| formula | space group | system | theory | remark | result |
|---|---|---|---|---|---|
| rutile germania | - | germanium-site aluminum next to germanium-site silicon, in its lowest form at each charge | DFT-HSE06 | not checked against measurements | relaxation volume in charge state -1 with the Fermi level at the valence band maximum -4.8 Å3; relaxation volume at charge -1, Fermi level at the bottom of the conduction band -13.2 Å3; formation energy shift per percent of tensile biaxial (001) strain, q = -1, at EF = EV 68 meV/%; ∂E_form/∂ε for [100] uniaxial loading with free lateral relaxation, tensile strain positive, charge -1, Fermi energy at the VBM 19 meV/% |
| wurtzite aluminum nitride | - | aluminum-site magnesium next to aluminum-site yttrium, charge +1, spin 1, about C1 symmetry, nucleus: Al with 4 N at 1.85 to 1.91 Å, 1.91 Å from the atom with the most spin | r2SCAN on HSE06 geometries | the isotropic part lacks core polarization | ²⁷Al isotropic hyperfine coupling constant -12.2 MHz; ²⁷Al anisotropic hyperfine constant b (A∥ = a + 2b) 0.64 MHz |
| first TS in the Al-O bond-breaking reaction of HF2⁻(aq) with the Al2O3 model cluster Al(OH)F(H2O)-OAl(OH)2(H2O) | - | 3 further explicit waters, etchant at 1 mol/L, a path on which the metal first binds the new group; at this point: Al-F forms | ωB97M-V/SMD//B3LYP-D4 | - | Al-O Wiberg bond order (bond to the leaving group) 0.47; q_IAO(central Al) 1.54 e; net atomic charge of the leaving O from IAO population analysis -0.91 e; Al-F Wiberg bond order (forming bond) 0.12 |
| amorphous Ta2O5 surface bearing 4.7 OH per square nanometre | - | etch step *Ta + *OH + HCl(g) → *Ta-Cl + H2O(g) (HCl turning OH into H2O), 1.27 nm² cell | r2SCAN+rVV10 | one patch of a glass that a learned potential made; the saddle covers only a later part of the step; the surface is metastable, as it has a lower form | ΔZPE from the path's initial state to the transition state 0.05 eV; zero-point energy correction to the transition-state energy, relative to the separated reactants 0.17 eV |
| cubic iridium | Fm-3m, no. 225 | cleavage fracture on a (111) plane decorated with Sn_Ir substitutional defects, 3.91 Sn per nm² or 1 per 4 primitive cells of the plane, neutral cell, cut between atomic planes 2.22 Å apart, with Sn on the relaxed surface after cleaving | DFT-r2SCAN | - | electron work function (of the face with Sn) 4.76 eV |
| amorphous InGaZnO4 with 6.9 OH per nm² | - | band of the bend of NH bonded to C and Si (mixed with the antisymmetric deformation of CH3 bonded to C; the higher in wavenumber of 2 such; one mode per cell) at the reacting site before the step O-SiH2(NHtBu)* + H2O → O-SiH2(OH)* + tBuNH2 (earlier: SiH2(NHtBu)2 binds at O-H and loses NHtBu as tBuNH2), 1.2 nm² cell | DFT-PBEsol | not checked against measurements; one small patch, and a learned potential made the glass | IIR per cell (E ⊥ surface) 0.2 km/mol |
| amorphous InGaZnO4 with an amorphous Al2O3 overlayer | - | Ga atom (bonded to 3 O at 1.80 to 1.94 Å and 1 N at 1.85 Å; bonded to the added N; 0.7 Å into the amorphous InGaZnO4 from the interface) at an O vacancy with 2 N in place of 2 O beside it (charge +2; 0.8 Å into the amorphous InGaZnO4 from the interface) in a stack | HSE06 ΔSCF | atoms' shifts narrowly missed their lab check; one small model of the interface; includes a wider rearrangement of the stack | ΔEB(Ga 2p) referenced to the average line position inside the a-InGaZnO4 layer without the defect 0.00 eV |
| amorphous mixed oxide of indium, gallium and zinc in the atomic proportions 2:3:1 | - | In atom (neighbours O at 2.05, 2.05, 2.14, 2.27 and 2.50 Å; nearest metal Ga at 3.12 Å; 2.28 Å from the defect) at an O vacancy (charge +2; the missing O was bonded to 2 In, 1 Ga and 1 Zn; nearest metals In at 2.3 Å, In at 2.6 Å, Zn at 2.7 Å, Ga at 2.7 Å and In at 3.4 Å) | LAK on r2SCAN geometries | such values missed their lab check, which had only other elements; a learned potential made the glass | QCC C_Q for In-115 -268 MHz; EFG asymmetry parameter η 0.88 |